Calculated properties

LaCu2Si (R-3m), on the lattice of LaNi2Si / PBEsol (remark: without LO-TO splitting) / highest Γ-point phonon frequency 379 cm⁻¹